Calculated properties

At the r²SCAN+rVV10 level, NbCuAu3As3 (No. 8) shows a magnetic moment of 0.0 μ_B/atom.

At the DFT (r2SCAN) level, SrTiInSi2 (P-1) shows an atomic volume of 22 Å³/atom.

At the DFT (r2SCAN) level, CaAlSn$_5$ (P3) shows a heat of formation of -0.2 eV per atom.

At the r²SCAN+rVV10 level, ZrVTe4 (P21/m) shows an atomic volume of 28 Å³/atom.

At the r²SCAN+rVV10 level, ScSn$_3$Bi$_5$ (P3m1) shows an atomic volume of 34 Å³/atom.

According to DFT (r2SCAN), the (110) face of Be$_3$SiB$_2$ (I$\bar{4}$2d) has a WF of 4.9 eV.

At the r²SCAN+U level, MnSnO$_4$ (I4$_1$md) shows a maximum magnetic moment on an individual atom of 2.62 μB, a volume magnetization μ$_{0M}$ of 0.00 T and an energy of the lowest non-ferromagnetic order relative to the ferromagnetic state of -7 meV per magnetic atom.

According to r²SCAN+U, MnFe$_6$In$_3$GaTiO$_{18}$ (P3) has a net magnetic moment per magnetic atom with unconstrained spin directions of 0.71 μB.

According to DFT (r2SCAN), sodium manganese dioxide (C2/c) has a calculated minimum direct energy gap of 1.25 eV.

According to DFT (r2SCAN), Ag$_2$Zn$_3$O$_4$ (P3m1) has an atomic volume of 13 Å³/atom.

According to DFT (r2SCAN), Fe$_3$CoNi$_4$B$_4$ (Aem2) has an atomic volume of 9 Å³/atom.

According to DFT (r2SCAN), VCoB$_4$ (P6/mmm) has a bulk modulus B$_0$ of 287 GPa.

At the r²SCAN+U level, SrLa$_2$CoO$_6$ (P2$_1$) shows a mass per unit volume of 5.42 g cm⁻³ and an energy relative to competing phases of 32 meV per atom.

According to DFT (r2SCAN), the (111) surface of CaPd4Si2 (P42/mnm) has a WF of 3.8 eV.

According to DFT (r2SCAN), Zr$_2$VSi (P4$_2$/n) has an atomic volume of 19 Å³/atom.

According to DFT (r2SCAN), CuGaSi$_2$ (P$\bar{3}$m1) has a mass per unit volume of 4.53 g cm⁻³, an energy relative to competing phases of 62 meV per atom, a cohesive energy E$_c$ of 4.01 eV per atom and a density of states at the Fermi level of 0.12 per eV per atom.